crystal & symmetry & case & functional & remark & result \\
\hline
plumboselite (Pb3SeO5) & Cmc21 & - & HLE16 & - & computed E$_{gap}$ 3.54 eV \\
Cd$_2$MgSSe$_2$ & Imm2, No. 44 & - & vdW-DF & - & electron effective mass m* 0.15 m0 \\
hexagonal GaInO$_3$ & - & Ga-site Re ($\mathrm{Re_{Ga}}$), 1 in 6 & r²SCAN & - & maximum spin magnetic moment on a single atom 3.018 Bohr magnetons \\
CaCuLaPd & Amm2, No. 38 & - & BEEF-vdW & - & D(E) averaged from about 0.4 eV below to about 0.4 eV above E$_F$ 0.713 states/eV per atom \\
(1 0 1)-oriented PtRh$_4$ surface & I4/m, No. 87 & 9.7 Å film & HSE & - & D(E) averaged from about 0.2 eV below to about 0.2 eV above E$_F$ 0.919 states/eV per atom \\
LaAg2Al2 & Cmme & Li substituting for Ag (4-fold site), 1 in 12 & r²SCAN & - & substitutional energy 0.43 eV \\
Ba$_6$CuNi & P$\bar{3}$1c, No. 163 & Ni-site Co ($\mathrm{Co_{Ni}}$), 1 in 4 & r²SCAN+rVV10 & - & D(E) averaged from about 0.4 eV below to about 0.4 eV above E$_F$ 0.926 states/eV per atom \\
NNbTa & P$\bar{3}$m1, No. 164 & neutral interstitial H atom ($\mathrm{H_{i}}$), 24-atom cell & r²SCAN+D3(BJ) & - & D(E) averaged from about 0.4 eV below to about 0.4 eV above E$_F$ 0.415 states/eV per atom \\
Cd$_7$Se$_5$Te$_3$Zn & Pm, No. 6 & - & HSE & - & computed largest spacing between adjacent energy levels near the Fermi level 1.301 eV; computed energy separation between the highest filled and lowest empty states 1.301 eV \\
Al$_5$NbTi$_4$ & Cm, No. 8 & neutral vacant Al site ($\mathrm{Va_{Al}}$) (next to 5 Al and 7 Ti), 30-atom cell, from the pure elements & r²SCAN & - & formation enthalpy 2.75 eV \\
(11$\bar{2}$0)-oriented BiLaTeY surface & R3m, No. 160 & 9.0 Å film & GGA-PBEsol & - & D(E) averaged from about 0.2 eV below to about 0.2 eV above E$_F$ 0.570 states/eV per atom \\
Mo$_2$Se$_5$Te$_3$VW & Pm, No. 6 & - & r²SCAN-L & doubtful: it includes the strain energy of another functional's geometry & enthalpy of mixing ΔH$_{mix}$ from the Pm end members Mo$_3$VSe$_5$Te$_3$ and W$_3$VSe$_5$Te$_3$ -3.628 meV atom⁻¹ \\